formula  method  remark  result
Co56B19P25 glass (at.%)  r²SCAN  a learned potential made the glass  material density 7.048 g/cm³; mean coordination number (MCN) 10.2; mean bond distance 2.333 Å; formation energy per atom -0.158 eV per atom
Si17Te83 glass (at.%)  r2SCAN+rVV10  a learned potential made the glass  material density 5.056 g/cm³; tensile modulus 16.8 GPa; mean coordination number (MCN) 2.41; mean bond distance 2.661 Å; formation energy per atom 0.0630 eV per atom
Ge14Si14Se58S14 glass (at.%)  r2SCAN+rVV10  a learned potential made the glass  material density 3.483 g/cm³; tensile modulus 12.1 GPa; mean coordination number (MCN) 2.56; mean bond distance 2.305 Å; formation energy per atom -0.290 eV per atom
Ga19As10S71 glass (at.%)  r2SCAN+rVV10  a learned potential made the glass  material density 2.879 g/cm³; tensile modulus 20.8 GPa; mean coordination number (MCN) 2.61; mean bond distance 2.243 Å; formation energy per atom -0.276 eV per atom